* In3GaPSb3 [R3m], (11-20)-oriented surface, t_film = 4.4 Å: DFT-HSE06 electron affinity χ 3.53 eV
* Ba2AgSi [R3m], (11-20) surface, 9.1 Å film: DFT-r2SCAN work function 2.42 eV
* Pd2Ge [P31m]: r²SCAN+D3(BJ)+SOC DOS within ~0.4 eV of EF 0.240 states/eV per atom
* CsK4CuO2Se [P4/mmm], As substituting for O, 1 in 8: HSE06+SOC calculated HOMO-LUMO energy gap ΔEHL 1.033 eV, total magnetic moment per cell 0.999 Bohr magnetons, highest spin moment of any atom 0.267 Bohr magnetons, highest atom-resolved orbital moment mL in absolute value 0.225 Bohr magnetons
* Sc4PS2 [Cmcm]: DFT-PBEsol atomic volume 18.0 Å3/atom
* Sr2PdO4 [Pbam]: r²SCAN+D3(BJ)-ATM formation energy -2.03 eV atom⁻¹
* Ta2W2S7Te [P3m1], V(S)^{×} (site 5 of 7), supercell of 36 atoms: HSE06+D3(BJ) DOS within ~0.4 eV of EF 0.229 states/eV per atom
* TmFe2Si2 [I4/mmm], (100) surface, 3.9 Å film: DFT-PBEsol (remark: doubtful) DOS within ~0.2 eV of EF 2.520 states/eV per atom
* CaZn2Sb2 [Amm2]: DFT-HSE06 DOS within ~0.2 eV of EF 0.048 states/eV per atom
* Mo8Ru [I4/mmm]: DFT-HSE06 (remark: doubtful: it includes the strain energy of another functional's geometry) formation energy 0.08 eV atom⁻¹
* La2Y2Ge2O [I4/mmm], (1 0 0)-oriented surface, t_film = 11.3 Å: DFT-PBEsol work function 2.94 eV
* Ba5Ca [Amm2], Ba(Ca)^{×}, supercell of 36 atoms: HSE12 DOS within ~0.4 eV of EF 1.227 states/eV per atom
* anti-K2NiF4-type Ca4Bi2O, Se(Bi), substituted fraction x = 1/10: DFT-PBEsol substitutional energy -0.68 eV
* NiPtO3 [R-3]: r²SCAN+rVV10 (remark: not the ground state) highest spin moment of any atom 1.632 Bohr magnetons
* HfCoPdIn [F-43m]: DFT-r2SCAN (remark: doubtful: the average over energy may be far from the value at the Fermi level itself, and can even change the other way) spin polarization near the Fermi level 14.80 %
* Pt2PdCu3 [P4/mmm], neutral Cu vacancy (next to 4 Cu, 4 Pd and 4 Pt), 54-atom cell, from the pure elements: DFT-PBEsol energy of formation 1.55 eV
* Ba2GeO2S2 [P21/m], (0 1 0)-oriented surface, t_film = 12.2 Å: DFT-r2SCAN electron affinity χ 2.30 eV
* CdB2GeO6 [R-3], Bi(Cd), substituted fraction x = 1/4: DFT (LDA) (remark: doubtful: it includes the strain energy of another functional's geometry) substitutional energy 2.79 eV
* Pd5CuSe8 [I-4m2], V(Pd)^{×} (6-fold site), supercell of 28 atoms: r²SCAN+D3(BJ)-ATM DOS within ~0.4 eV of EF 0.525 states/eV per atom
* Ti3Pt2NiSi3 [Imm2], (1 0 0)-oriented surface, t_film = 8.1 Å: DFT-PBEsol work function 4.17 eV
* Ni2SnSb [Pmmn], (0 0 1)-oriented surface, t_film = 13.5 Å: HISS+SOC calculated energy gap 0.00 eV
* strontium aluminum niobate (Sr2AlNbO6) [Fm-3m], Ni(Nb), substituted fraction x = 1/4: DFT-PBEsol (remark: doubtful) total magnetic moment per cell 0.285 Bohr magnetons, highest spin moment of any atom 0.024 Bohr magnetons
* Hf4GeC2P [P-6m2], Si(C), substituted fraction x = 1/8: DFT-HSE06 DOS within ~0.4 eV of EF 0.257 states/eV per atom
* ZrNbW2N4 [P-6m2], (11-20)-oriented surface, t_film = 7.3 Å: DFT-PBEsol DOS within ~0.2 eV of EF 0.533 states/eV per atom
* Sc5As4S [I4/m]: mBEEF DOS within ~0.4 eV of EF 0.236 states/eV per atom
* Ti2GaSnGe2 [P1]: DFT-r2SCAN DOS within ~0.4 eV of EF 0.366 states/eV per atom, formation energy referenced to the Amm2 phases of Ti2GaGe3 and Ti2GaSn3 42.85 meV atom⁻¹
* Zr2Nb3Fe [R-3m], Sc substituting for Nb, 8.33% Sc: DFT-HSE06 DOS within ~0.4 eV of EF 0.648 states/eV per atom
* HfNb2Ti3C6 [C2/m], V(C)^{×} (site 2 of 2), supercell of 36 atoms: DFT-r2SCAN average outward displacement of the defect's nearest neighbors 0.098 Å, largest displacement of a host atom 0.113 Å
* MgTiTa [P4/nmm]: DFT-HSE06 DOS within ~0.4 eV of EF 0.668 states/eV per atom
* GeSb2Te4 [Pbam], sheet, 1 layer: DFT (LDA) electron affinity χ 4.13 eV
* Rb2NaMnH6 [P-3m1], (11-20)-oriented surface, t_film = 8.9 Å: DFT-r2SCAN γ_surf 0.28 J m-2
* Sn2GeS2Se4, sheet: DFT (LDA) ionisation energy 6.14 eV